DFT results

| crystal | case | theory | remark | result |
|---|---|---|---|---|
| gaseous C6H5F | name: fluorobenzene | ωB97M-V//ωB97X-D3(BJ) | - | ionization energy without geometry relaxation 9.26 eV; adiabatic ionization energy 9.01 eV |
| gaseous IrH2Cl | name: chlorodihydridoiridium | B2GP-PLYP-D3(BJ)//ωB97X-D3(BJ) | not checked against measurements | ionization energy without geometry relaxation 9.17 eV; adiabatic ionization energy 9.06 eV; vertical electron affinity 1.34 eV; adiabatic EA 2.53 eV; VDE of the anion 2.97 eV |
| gaseous InF2I | name: difluoroiodoindium | PBE0-D3(BJ)//ωB97X-D3(BJ) | not checked against measurements | ionization energy without geometry relaxation 10.63 eV; adiabatic ionization energy 10.13 eV; adiabatic EA 2.43 eV |
| gaseous CrS2 | name: chromium disulfide | r²SCAN-D4//ωB97X-D3(BJ) | not checked against measurements | ionization energy without geometry relaxation 8.81 eV; adiabatic ionisation energy to the rearranged cation 7.19 eV; VDE of the anion 3.68 eV |
| gaseous Mo(dmae) | name: (2-dimethylaminoethoxo)molybdenum | B2GP-PLYP-D3(BJ)//ωB97X-D3(BJ) | not checked against measurements | ionization energy without geometry relaxation 5.62 eV; adiabatic ionization energy 5.22 eV |
| gaseous GaMe(NMe2) | name: (dimethylamido)(methyl)gallium | B2GP-PLYP-D3(BJ)//ωB97X-D3(BJ) | not checked against measurements | ionization energy without geometry relaxation 7.24 eV; adiabatic ionization energy 6.04 eV; vertical electron affinity 0.74 eV; adiabatic EA 1.20 eV; VDE of the anion 1.52 eV |
| gaseous ZrCl3(NMe2) | name: trichloro(dimethylamido)zirconium | B2GP-PLYP-D3(BJ)//ωB97X-D3(BJ) | not checked against measurements | ionization energy without geometry relaxation 9.26 eV; vertical electron affinity 0.30 eV; adiabatic EA 0.92 eV; VDE of the anion 1.52 eV |
| gaseous HfCp(NMe2)2 | name: (cyclopentadienyl)bis(dimethylamido)hafnium | PBE0-D3(BJ)//ωB97X-D3(BJ) | not checked against measurements | ionization energy without geometry relaxation 5.45 eV; adiabatic ionization energy 5.22 eV |
| gaseous MoH2F | name: fluorodihydridomolybdenum | PBE0-D3(BJ)//ωB97X-D3(BJ) | not checked against measurements | ionization energy without geometry relaxation 9.14 eV; adiabatic ionisation energy to the rearranged cation 8.19 eV; vertical electron affinity 0.68 eV; adiabatic EA 1.41 eV; VDE of the anion 2.12 eV |
| gaseous GaMe2 | name: dimethylgallium | r²SCAN-D4//ωB97X-D3(BJ) | not checked against measurements | ionization energy without geometry relaxation 7.10 eV; adiabatic ionization energy 6.00 eV; vertical electron affinity 0.48 eV; adiabatic EA 0.88 eV; VDE of the anion 1.15 eV |
| gaseous Al(allyl)3 | name: tris(allyl)aluminium | ωB97M-V//ωB97X-D3(BJ) | not checked against measurements | ionization energy without geometry relaxation 8.28 eV; adiabatic ionisation energy to the rearranged cation 7.64 eV; adiabatic electron affinity including structural rearrangement of the anion 0.27 eV; vertical detachment energy of the rearranged negative ion 1.32 eV |
| gaseous GeHCl2 | name: dichlorogermyl radical | r²SCAN-D4//ωB97X-D3(BJ) | not checked against measurements | ionization energy without geometry relaxation 9.28 eV; adiabatic ionization energy 8.29 eV; vertical electron affinity 2.01 eV; adiabatic EA 2.90 eV; VDE of the anion 3.42 eV |